DFT results

At the DFT-PBEsol level, ScZr2Al (P4/mmm) shows a lowest zone-center optical phonon frequency (negative if imaginary) of 167.4 cm⁻¹, a 300 K lattice-scattering resistivity in the basal plane of 51.44 μΩ-cm, a phonon-limited resistivity along the c axis at 300 K of 35.44 μΩ-cm, an electron-phonon coupling constant λ of 0.460 and a conduction-electron mean free path at 300 K of 4.152 nm. According to PET-OMAD-S (machine-learned potential), Mg5Y (Cmmm) (+1.2% shear strain between [001] and [100]) has a lowest zone-center optical phonon frequency (negative if imaginary) of 135.7 cm⁻¹. According to PET-OMAD-S (machine-learned potential), WMo2Pt (No. 123) has an E_f of -0.07 eV/atom. At the DFT-HSE06 level, ordered Ga0.25Sc0.25In0.5N (No. 139) (pressure: 8 GPa) shows a calculated smallest direct gap of 2.965 eV. At the OFR2 level, Y2Rh3Si (No. 166) shows a volume per atom of 16.9 Å3/atom. At the DFT-PBEsol level, NiVF6 (No. 148) (keeping the NiWF6 lattice) shows a net spin moment of 0.36 μ_B/atom. According to DFT-r2SCAN, MgCd2S3 (No. 71) (remark: without LO-TO splitting) has a highest Γ-point phonon frequency of 262 cm⁻¹. At the PBEsol+DMFT level, Mo4InC2As (P-6m2) shows a maximum long-time d-shell magnetic moment in the paramagnetic phase of 0.144 μB, a highest instantaneous on-site magnetic moment of the d electrons of 1.758 μB and a quasi-particle mass in units of the bare band mass of 1.117. According to optB88-vdW, SnZn3Se4 (No. 160) has a hole effective mass (harmonic mean over directions) of 0.425 m_e. At the DFT-r2SCAN level, BaLuAgSe3 (No. 63) shows a volume per atom of 26.5 Å3/atom. According to HSE06+D3, LaBrI2 (No. 63) has a maximum first-shell I–neighbour separation r_max of 3.418 angstrom. At the DFT-PBEsol level, NiSc2O (R3m) shows a c44 of 52.56 GPa, a Poisson's ratio from the Hill-averaged bulk and shear moduli of 0.337, a longitudinal wave speed c_L in a polycrystal of 6.207 km/s, an aggregate shear-wave velocity V_S of 3.080 km/s and a Debye temperature from elastic constants of 432.0 K. At the SevenNet-0 (machine-learned potential) level, Li2RhO2F (P-3m1) shows an E_f of -1.79 eV/atom. At the DFT-r2SCAN level, RbScCdBr6 (No. 149) shows a density of 3.652 g cm⁻³, an average nearest-neighbour interatomic distance of 2.765 angstrom, an a-axis lattice constant of 7.050 angstrom, a unit-cell parameter c of 7.628 angstrom and an avg. NN distance at the Cd site (6 neighbors) of 2.782 angstrom. According to DD-r2SCANH, chalcopyrite copper aluminum ditelluride (pressure: 1.5 GPa) has a calculated E_g of 2.20 eV. Measurements on CuAlTe2 (I-42d) at ambient pressure find a band gap of 2.06 eV. At the PET-OMAD-S (machine-learned potential) level, AgCuAl2O4 (No. 187) (biaxially strained by -1% in the (0001) plane) shows an average lattice thermal conductivity at 300 K of 37.65 W/m·K, a basal-plane (⊥ c) lattice thermal conductivity at T = 300 K of 44.77 W/m·K, a κ_L,c(300 K) of 23.42 W/m·K and a κ_l,avg (300 K, no isotope scattering) of 38.03 W/m·K. At the PBEsol+DMFT level, V2HfWS8 (No. 25) shows a maximum long-time d-shell magnetic moment in the paramagnetic phase of 0.790 μB, a highest instantaneous on-site magnetic moment of the d electrons of 1.879 μB and a quasi-particle mass in units of the bare band mass of 1.649. According to DFT-HSE06, Al8As3N5 (No. 119) (remark: doubtful: it includes the strain energy of another functional's geometry) has an alloy formation enthalpy from the F-43m parent compounds AlAs and AlN of 449.4 meV/atom. At the DFT-PBEsol level, Mg3ZnS4 (I-42m) shows a volume per atom of 21.7 Å3/atom. At the rVV10 level, Ti2TaGe2Si4 (No. 21) shows an E_f of -0.31 eV/atom. According to vdW-DF3-opt1, ordered Ta0.5Nb0.5As0.5P0.5 (No. 25) has an E_f of -0.81 eV/atom. According to DFT-HSE06, HgBe4Se4Te (No. 44) has a calculated smallest direct gap of 2.315 eV. At the DFT-HSE06 level, Li2Al (No. 63) (keeping the Li2Ga lattice) shows a calculated E_g of 0.00 eV. According to BEEF-vdW, Ni2Si (P-62m) has a density of states within about 0.2 eV of the Fermi energy of 0.393 states/eV per atom. At the HSE06+BSE level, KAgH2F4 (No. 97) shows an E_B of the lowest-lying direct exciton of 2.266 eV and a refractive index at 589 nm including excitonic effects of 1.572. At the DFT-r2SCAN level, Mo2Ru2CN (Imm2) shows a density of 9.798 g cm⁻³, an average nearest-neighbour interatomic distance of 2.051 angstrom, an a-axis lattice constant of 4.003 angstrom, a lattice constant b of 4.163 angstrom, a unit-cell parameter c of 8.544 angstrom and an avg. NN distance at the Mo site (3 neighbors) of 2.097 angstrom. According to DFT-PBEsol, V2B3 (Cmcm) (+2% uniaxial strain along [100]) (remark: without LO-TO splitting) has a highest Γ-point phonon frequency of 951 cm⁻¹. According to DFT-PBEsol, Cu2HgGeS2Se2 (No. 42) (remark: without LO-TO splitting) has a highest Γ-point phonon frequency of 331 cm⁻¹. According to DFT-HSE06, YPdZnGa2 (No. 119) (remark: doubtful: it includes the strain energy of another functional's geometry) has an E_f of -0.72 eV/atom. At the DFT-PBEsol level, ordered Al0.5Ga0.5P0.25As0.25Sb0.5 (No. 38) shows a bulk modulus K of 63 GPa. At the SevenNet-0 (machine-learned potential) level, BaIrCl6 (No. 166) shows a volume per atom of 26.9 Å3/atom. According to DFT-PBEsol, CaLaAuZn (No. 216) has a c44 of 28.30 GPa, a direction-averaged Drude plasma frequency of 3.872 eV, a direction-averaged ρλ of 16.57 10⁻¹⁶ Ω m², a Poisson's ratio from the Hill-averaged bulk and shear moduli of 0.315, a longitudinal wave speed c_L in a polycrystal of 3.487 km/s and an aggregate shear-wave velocity V_S of 1.813 km/s.